slab model of the orthorhombic Pca21 HfO2 (101) surface (free-standing, 7 cation layers), polar axis c, bare by HSE06 on r2SCAN+rVV10 geometries (remark: not checked against measurements; it may have no barrier to the lower form; only metastable; the k-mesh can miss a band edge) -> χ (bulk CBM, P⁺ surface) 0.21 eV, E_vac − E_CBM(bulk) at the negative polar face 2.64 eV
a free-standing (-111) film of 3 cation layers cut from monoclinic (P21/c) Hf0.5Zr0.5O2, Hf and Zr in alternate planes, with 4 H2O taken up on each face per 44 Å² cell by one-shot HSE06 on r2SCAN+rVV10 orbitals and geometries (remark: not checked against measurements; some molecules are loosely bound and turn easily; sensitive to the arrangement of H; the k-mesh can miss a band edge) -> bulk-referenced electron affinity (average of the two surfaces) 0.85 eV
M-phase (P21/c) ZrO2 (101) film with 5 layers of metal ions and vacuum on both sides, bare by HSE06 on r2SCAN+rVV10 geometries (remark: not checked against measurements; the k-mesh can miss a band edge) -> bulk-referenced electron affinity (average of the two surfaces) 1.91 eV